When AgInGeSe4 (I-4, tetragonal) is calculated with r²SCAN+rVV10, the theoretical energy band gap is 1.36 eV. Experiment gives AgInGeSe4 (tetragonal) a band gap of 1.58 eV.
When Dy2OS2 (P21/c, monoclinic) is calculated with r2SCAN (remark: 4f levels left out), the theoretical energy band gap is 2.94 eV.
We ran r2SCAN on NaZnAs (sodium zinc arsenide) (P4/nmm, tetragonal) and found that its theoretical energy band gap is 0.94 eV.
We ran r²SCAN+rVV10 on Ba2Mg2As3 (barium magnesium arsenide) (C2/m, monoclinic) and found that its theoretical energy band gap is 0.57 eV.
We ran r2SCAN on Ba6HfO8 (barium hafnium oxide) (Fm-3m, cubic) and found that its theoretical energy band gap is 2.82 eV.
When Ba3ScRhO6 (barium scandium rhodium oxide) (R-3c, rhombohedral) is calculated with r2SCAN, the theoretical energy band gap is 2.65 eV.
We ran r2SCAN on CdSeO4 (Pmn21) and found that its theoretical energy band gap is 2.96 eV.
When Cu2Ge3O8 (C2/m, monoclinic) is calculated with r2SCAN, the theoretical energy band gap is 1.03 eV.
We ran r2SCAN on Rb4CuSi2O7 (P-1, triclinic) and found that its theoretical energy band gap is 1.69 eV.
We ran r2SCAN on CaAg2ZrF8 (calcium silver zirconium fluoride) (I-4, tetragonal) and found that its theoretical energy band gap is 2.85 eV.
We ran r²SCAN+U on LiUO3 (lithium uranium oxide) (R3c, rhombohedral) and found that its theoretical energy band gap is 2.38 eV.
When Hg3SeS2 (Cmc21, orthorhombic) is calculated with r²SCAN+rVV10, the theoretical energy band gap is 0.00 eV.
We ran r2SCAN on defect chalcopyrite HgGa2S4 and found that its theoretical energy band gap is 2.05 eV. Experimentally, it has a band gap of 2.84 eV (single crystal, photoelectric measurements).
We ran r²SCAN+U on NiMoF6 (nickel molybdenum fluoride) (R-3, rhombohedral) and found that its theoretical energy band gap is 1.95 eV.
We ran r2SCAN on Ba2Cu2CoO2S2 (I4/mmm) and found that its theoretical energy band gap is 0.93 eV.
When BiSbS3 (Pnma, orthorhombic) is calculated with r²SCAN+rVV10, the theoretical energy band gap is 1.49 eV.
We ran r2SCAN on RbAgF3 (I4/mcm) and found that its theoretical energy band gap is 0.00 eV.
When Sn2P2S6 (Pc) is calculated with r2SCAN, the theoretical energy band gap is 2.38 eV.
When MgSb2Se4 (C2/m, monoclinic) is calculated with r²SCAN+rVV10, the theoretical energy band gap is 0.93 eV.
We ran r²SCAN+rVV10 on La4N2Se3 (C2/c) and found that its theoretical energy band gap is 1.88 eV.
When BaSr2Te3 (P-3m1) is calculated with r²SCAN+rVV10, the theoretical energy band gap is 1.96 eV.
We ran r2SCAN on LaCuW2O8 (lanthanum copper tungsten oxide) (P-1, triclinic) and found that its theoretical energy band gap is 1.50 eV.
We ran r²SCAN+rVV10 on Cu2ZrTe3 (copper zirconium telluride) (C2/m, monoclinic) and found that its theoretical energy band gap is 0.00 eV.
We ran r²SCAN+U on Sr2ErMoO6 (P21/c) (remark: 4f levels left out) and found that its theoretical energy band gap is 0.90 eV.